First-principles data

r²SCAN run on orthorhombic BiGaO3 (space group Pmc2_1), at a temperature of 300 K finished: median MFP of heat-carrying phonons = 15 nm, median vg (heat carriers) = 2.4 km s⁻¹, median τ of heat-carrying phonons = 6.1 ps